Within r²SCAN+rVV10, the etch step *MoO + *F → MoOF(g) (the Mo is an adatom, and takes F from the terrace) on Mo(110) with 0.9 F per nm² on its terrace (1.12 nm² cell) is found to have a Mo-F distance at the transition state (a bond that the reaction forms) of 2.49 Å, a Mo-F distance at the transition state (a bond that the reaction breaks, shorter of two) of 2.40 Å, a Mo-F distance at the transition state (a bond that the reaction breaks, longer of two) of 4.35 Å and a lower bound on the transition state's imaginary frequency of 136 cm-1.
Within r²SCAN+rVV10, the reaction F* + MoOCl4 → MoOFCl4* (bound by one of its O in the place of that F) on non-crystalline Al2O3 with an areal fluorine density of 7.2 atoms nm⁻² (supercell area of 1.11 nm²) (remark: one patch of a glass that a learned potential made; the slab has a lower form) is found to have a Mo-F distance at the transition state (a bond that the reaction forms) of 2.04 Å, a O-Al distance at the transition state (a bond that the reaction forms) of 1.83 Å, a F-Al distance at the transition state (a bond that the reaction breaks) of 2.43 Å and a lower bound on the transition state's imaginary frequency of 117 cm-1.